Calculated properties

At the PBEsol level, In2PSb in P3m1, #156 shows a cell volume per atom of 29.8 Å3/atom.
At the PET-OMat-S (machine-learned potential) level, SrAg2As2 (100) in P4/nmm, #129 (11.0 Å film) shows a surface energy of 0.57 J/m2.
At the PBE+D3 level, ZnSiPAs (11-20) in R3m, #160 (3.9 Å film) shows an electron affinity of 4.42 eV.
According to PBE+D3(BJ), BiSbSeTe2 in R3m has a shear modulus (VRH average) of 25.37 GPa, an aggregate Young's modulus Y (VRH) of 63.08 GPa, a single-crystal elastic constant C11 of 84.20 GPa, a single-crystal elastic constant C12 of 21.15 GPa, a single-crystal elastic constant C13 of 28.32 GPa and a single-crystal elastic constant C33 of 51.52 GPa.
At the PBE level, the (001) surface of marcasite FeTe2 in Pnnm (3.8 Å film) (remark: doubtful) shows a D(E) averaged from about 0.2 eV below to about 0.2 eV above E_F of 0.942 states/eV per atom.
According to PBE, a neutral missing C atom (next to 3 Si and 1 Ta) in TaNbSi2C4 in P3m1, #156 (32-atom cell) has a D(E) averaged from about 0.4 eV below to about 0.4 eV above E_F of 0.432 states/eV per atom.
According to PBE+D3(BJ), a sheet of WMoTe4 in Pm (1 layer) has a cleavage energy of 0.57 J/m2.
According to LDA, a neutral Cd vacancy (4-fold site) in Cd2PI in P3m1 (36-atom cell, from the pure elements) (remark: doubtful: it includes the strain energy of another functional's geometry) has an E_f of 1.22 eV.